Calculated properties

Formula; Symmetry; Case; Method; Remark; Electron effective mass [m₀]
SnPb7S2Se6; Pm; -; rSCAN; -; 0.15
GaAlB3N5; R3m; ε_biax = +1.5% in the (11-20) plane; DFT (PBEsol); doubtful; 0.45
SnO; Pmn21; -2% biaxial strain in the (010) plane; LAK; -; 0.33
BaSrZrSnO6; P42/m; -; DFT (r2SCAN); -; 0.50
TiSiO4; Cmmm; -; DFT (PBEsol); -; 0.82
ordered GaTeCl0.5I0.5; -; sheet, biaxially strained in plane by +1.5%; PW91; doubtful: the k-points may have missed a band edge, or a crossing of bands; 0.25
SnSi5Ge6; Cm; -; LAK; -; 0.29
BaCl2; P-62m; -1% [11-20] uniaxial strain; DFT (PBEsol); -; 0.59
Ba2LaSbO6; R-3; ε_biax = +1% in the (0001) plane; DFT (PBE); doubtful; 0.67
AlInGa2O6; R3; -; optB88-vdW; -; 0.26
Sr2TiSnO6; P4mm; -; DFT (PBE); -; 3.28
ordered Zr0.25Ti0.75O2; P2/m; +3% equibiaxial strain in (100), other strain components zero; DFT (PBEsol); doubtful; 0.99